Computed values

1. WMn2B4 (#71), +3% (010) biaxial strain: MACE-MPA-0 (machine-learned potential) E_strained − E_unstrained 26.07 meV/atom, average of the two in-plane principal stresses (tension taken as positive) 15.95 GPa